CuGaO2 (space group R3m) (+3% biaxial strain in the (0001) plane) was studied in PBEsol, where its strain normal to the (0001) plane equals -3.201 %. Within r2SCAN, AlBAsSb (space group R3m) (-0.75% biaxial strain in the (0001) plane) is found to have a strain normal to the (0001) plane of 0.383 %.